Calculated properties

Formula, Symmetry, System, Theory, Computed electronic band gap [eV]
Sr2Mg2PdPtSi4, C222, ε_biax = +1.5% in the (100) plane, r2SCAN meta-GGA, 0.00
barium zinc tungstate (Ba2ZnWO6), Fm-3m, "biaxially strained by +3.6% in the (110) plane, cell otherwise fixed", HSE06 hybrid DFT, 4.41